Computed values

Task: estimate the PBEsol on HSE06 geometries result for the F_O–F_O pair in quartz (SiO2) [P3221] (charge -1, spin 1/2, about C1 symmetry, nucleus: O with 2 Si at 1.59 to 1.68 Å, 3.71 Å from the atom with the most spin) (remark: this charge is never the stable one).
Answer: ¹⁷O hyperfine coupling (Axx + Ayy + Azz)/3 -49.1 MHz, axial component of the ¹⁷O hyperfine tensor, (A∥ − A_iso)/2 -8.01 MHz, ¹⁷O NQCC -4.51 MHz and spin-up minus spin-down electron count in the atom's Voronoi cell 0.057 electrons

Task: estimate the DD-PBE0 on HSE06 geometries result for P_O in monoclinic HfO2 (charge 0, spin 1/2, on the O site with 3 Hf at a mean 2.08 Å, about C1 symmetry, nucleus: O with 4 Hf at 2.16 to 2.24 Å, 2.76 Å from the atom with the most spin) (remark: this charge is never the stable one).
Answer: ¹⁷O hyperfine coupling (Axx + Ayy + Azz)/3 -40.0 MHz, axial component of the ¹⁷O hyperfine tensor, (A∥ − A_iso)/2 -10.4 MHz, ¹⁷O NQCC -0.54 MHz and spin-up minus spin-down electron count in the atom's Voronoi cell 0.077 electrons

Task: estimate the r²SCAN on HSE06 geometries result for N_i in wurtzite ZnO [P63mc] (charge +2, spin 1/2, about Cs symmetry, nucleus: O with 1 N at 1.33 Å and 3 Zn at 2.15 to 2.20 Å, 1.33 Å from the atom with the most spin) (remark: this charge is never the stable one; in a test radical the isotropic part was over 25% off the all-electron value).
Answer: ¹⁷O hyperfine coupling (Axx + Ayy + Azz)/3 -30.0 MHz and axial component of the ¹⁷O hyperfine tensor, (A∥ − A_iso)/2 -30.3 MHz

Q: What does HSE06 give for Zr_i in monoclinic ZrO2 (charge +3, spin 1/2, about C1 symmetry, nucleus: O with 4 Zr at 2.03 to 2.25 Å, 2.03 Å from the atom with the most spin)?
A: The ¹⁷O hyperfine coupling (Axx + Ayy + Azz)/3 is -1.32 MHz, the axial component of the ¹⁷O hyperfine tensor, (A∥ − A_iso)/2 is -3.90 MHz, the ¹⁷O NQCC is -2.18 MHz, the EFG asymmetry parameter η is 0.41, the spin-up minus spin-down electron count in the atom's Voronoi cell is 0.028 electrons and the p-projected spin magnetization within the atom's PAW sphere is 0.013 electrons.